{"formula": "a free-standing (011) film of 8 cation layers cut from polar orthorhombic (Pca21) HfO2", "case": "polar axis c, in-plane lattice relaxed, with areas as cut, with 1 × (OH⁻ added on the positive face and H⁺ added on the negative face) per 37 Å² cell", "xc": "r2SCAN+rVV10", "remark": "not checked against measurements", "interlayer relaxation between cation layers 1 and 2 relative to the bulk (numbered from the positive polar surface) [%]": -22.1, "interlayer relaxation between cation layers 2 and 3 relative to the bulk (numbered from the positive polar surface) [%]": 11.7, "interlayer relaxation between cation layers 3 and 4 relative to the bulk (numbered from the positive polar surface) [%]": -2.0, "interlayer relaxation between cation layers 4 and 5 relative to the bulk (numbered from the positive polar surface) [%]": 3.0, "interlayer relaxation between cation layers 5 and 6 relative to the bulk (numbered from the positive polar surface) [%]": -1.2, "interlayer relaxation between cation layers 6 and 7 relative to the bulk (numbered from the positive polar surface) [%]": 5.3}
{"formula": "a-InGaZnO4 (cooling rate 270 K/ps)", "case": "O atom (bonded to 2 In and 2 Zn; to 3 In and 1 Zn without the defect; 2.26 Å from the defect) at an O vacancy holding one H (charge +1; as H on metal; the missing O was bonded to 1 In and 3 Zn; nearest metals Zn at 1.9 Å, Zn at 2.3 Å, In at 2.6 Å, Zn at 2.9 Å and Ga at 3.2 Å)", "xc": "HSE06 on r2SCAN geometries", "remark": "such values missed their lab check; a learned potential made the glass; includes a lasting rearrangement of the glass", "nuclear quadrupole coupling constant C_Q of ¹⁷O [MHz]": 2.77}
{"formula": "a-Al2O3", "case": "one Ar atom", "xc": "rev-vdW-DF2 on r2SCAN+rVV10 geometries", "remark": "not checked against measurements; a learned potential made the glass; in some cells the gas only turns or shifts at the saddle, or a lower path may be missing, or counted from a lower form of the glass", "median diffusion barrier over 5 cells (highest point on the lowest-barrier path through the glass, relative to the lowest-energy site) [eV]": 3.49}
{"formula": "pristine (100) surface of TiN", "case": "reaction MoF6 → MoF6* (between the inhibitors) at a full inhibitor layer of aniline (bound by aniline → C6H6N* + ½ H2; 4.5 per nm²), 1.78 nm² of surface per supercell", "xc": "optB88-vdW//r2SCAN+rVV10", "remark": "not checked against measurements", "ΔE_rxn (separated reactants → adsorbed products) [eV]": -1.67}
{"formula": "gas-phase reaction AlH2(MeCp) → AlH + MeCpH", "case": "MeCpH: 1-methylcyclopentadiene", "xc": "transition-state theory on PBE0-D3(BJ) with Lindemann falloff", "remark": "the same calculation in ωB97M-V missed its lab check on main-group rates; the saddle lies below the separated products; a bond opens before this saddle, over an unknown barrier", "log10 of the upper-bound rate coefficient in s⁻¹ (300 °C, 100 Pa N2 buffer gas)": -5.6}
{"formula": "ZnO", "case": "Li interstitial, ground-state structure at each charge state q", "xc": "HSE06", "remark": "not checked against measurements", "V_rel (q = +1, E_F = VBM) [Å³]": 6.1, "relaxation volume (charge state +1, electron reservoir at the CBM) [Å³]": 8.7, "slope of defect formation energy vs. (001) biaxial tensile strain, charge state +1, Fermi level at VBM [meV/%]": -70, "formation energy strain slope, uniaxial tension ∥ [100], q = +1, E_F − E_VBM = 0 [meV/%]": -20}
{"formula": "H-Si(111) surface with each top Si atom singly terminated", "case": "etch step (*Si)Si(OH)3 + H2O(g) + NH3(g) → *SiH + NH3(g) + Si(OH)4(g) (H2O breaking the last Si-Si back bond, with NH3 as the proton's relay; once the site has reacted with 2 H2O), simulation box with 1.15 nm² in-plane area", "xc": "RPBE//r2SCAN+rVV10", "remark": "not checked against measurements; may include the relief of strain in an etched pit", "overall reaction energy (isolated reactants to isolated products) [eV]": -1.84, "ΔE (separated reactants → adsorbed products) [eV]": -1.57, "energy required to desorb both gaseous products [eV]": -0.27}
{"formula": "Br2 adsorbed on the bare (111) facet of Ir", "case": "coverage 0.98 per nm², reacted: split into 2 × Br (on Ir), 1 Br-Br bond opened", "xc": "RPBE", "shortest Br-Ir bond length between adsorbate and surface [Å]": 2.64}
{"formula": "dissociative attachment process e + CHI2 → I + CHI⁻ in the gas phase", "xc": "ωB97M-V//ωB97X-D3(BJ)", "remark": "not checked against measurements", "minimum energy thermochemically required for the reaction at 0 K [eV]": 0.71}
{"formula": "AlN", "sg": "P6_3mc", "case": "ordered alloy with C substituting for 1 of 8 Al atoms, wurtzite, charge-neutral Al7CN8 supercell, space group P3m1, uniaxial tension along [0001], other stress components relaxed", "xc": "r²SCAN", "remark": "run without spin, though a magnetic state lies lower at the highest stress; on a coarse k-mesh that may miss the band edges", "E_g at the highest stress reached in r2SCAN (highest filled to lowest empty state, 0 if the impurity supplies carriers) [eV]": 0.00}
{"formula": "isolated K⁰–Ga⁰ atom pair", "case": "head-on approach along the lowest potential curve found, at the stated c.m. energy", "xc": "scalar-relativistic MP2", "remark": "not checked against measurements", "turning-point distance for a collision energy of 1000 eV [Å]": 0.519, "turning-point distance for a collision energy of 3000 eV [Å]": 0.347}
{"formula": "amorphous SiO2 with 4.1 OH/nm²", "case": "(ethylcyclopentadienyl)(pyrrolyl)ruthenium adsorbed on a full inhibitor layer of acetic acid (bound by AcOH + OH* → C2H3O2* + H2O; 3.4 per nm²), less one molecule per cell,, 1.45 nm² of surface per supercell", "xc": "ωB97M-V//r2SCAN+rVV10", "remark": "not checked against measurements; one patch of a glass that a learned potential made; the slab has a lower form", "molecular adsorption energy, E(surface + molecule) − E(surface) − E(molecule) [eV]": -1.05}